Computed values

## sodium barium palladium hydride NaBaPdH3 [P63/mmc]
r²SCAN shifted to the HSE06 gap results
refractive index at 589 nm (E ⊥ c): 2.40
refractive index for 589 nm light polarised parallel to the c-axis: 2.69

## TbDyCu2O2Se2 [P4mm]
DFT-r2SCAN results
size of the O NMR quadrupolar coupling CQ: 0.547 MHz
O NQR frequency ν_NQR (highest line): 0.163 MHz

## yttrium nickel silicide YNi3Si3 [I4/mmm]
DFT-r2SCAN results
ρλ product along the least favorable axis: 27.6 ×10⁻¹⁶ Ω m²

## TiCoGa5 intermetallic [P4/mmm]
DFT-r2SCAN results
B0: 122 GPa